DFT results

According to MACE-MPA-0 (machine-learned potential), CdCsMg3P3 (Pmm2, no. 25) (remark: without LO-TO splitting) has a maximum zone-center phonon frequency (no LO-TO splitting) of 319 cm⁻¹. At the r2SCAN level, a nanosheet of NbS2 (remark: without LO-TO splitting) shows a maximum zone-center phonon frequency (no LO-TO splitting) of 402 cm⁻¹.